Calculations on N on Si's site near the interface of pseudomorphic Si0.75Ge0.25 on Si(001) (7.9 Å into the Si0.75Ge0.25 from interface 1) with HISS (remark: one site in one model; shallow levels aren't counted) yield a stable charge state q at E_F = E_V (Si₀.₇₅Ge₀.₂₅) of 1 e and a stable charge state at the CBM of Si₀.₇₅Ge₀.₂₅ of -1 e.

With TASK, we obtain for a Si vacancy near the interface in a HfO₂/SiO₂/Si₀.₇₅Ge₀.₂₅(001) stack, Si₀.₇₅Ge₀.₂₅ strained to Si (1.6 Å from interface 4 on the Si₀.₇₅Ge₀.₂₅ side, lower Si₀.₇₅Ge₀.₂₅ (001) abutting SiO₂, 4×Si coordination) (remark: one site in one model; shallow levels aren't counted; includes a wider rearrangement of the stack) a stable charge state q at E_F = E_V (Si₀.₇₅Ge₀.₂₅) of 0.00 e and a stable charge state at the CBM of Si₀.₇₅Ge₀.₂₅ of -1 e.